Within r2SCAN with spin-orbit coupling, chalcopyrite magnesium silicon arsenide is found to have a spin splitting at the valence edge in r2SCAN of 0.000 meV, a linear coefficient of the valence edge's spin splitting in r2SCAN of 0.18 eV Å, a share of Rashba's pattern in the valence edge's spins in r2SCAN of 0.00 %, a share of the valence edge's spins on one axis in r2SCAN of 50 % and an overall share of the valence edge's spins on one axis in r2SCAN of 50 %. Within r2SCANh, tetragonal BaO3 in #113 is found to have a net magnetic moment of 0.00 μB/atom. Cs2LiGaF6 in P-3m1 was studied in HSE06, where its calculated band gap equals 8.81 eV. Within a fit to the RPA's screening (on r2SCAN's bands), orthorhombic GaAl2N3 in #36 is found to have an inverse range of the screening of 1.40 Å⁻¹.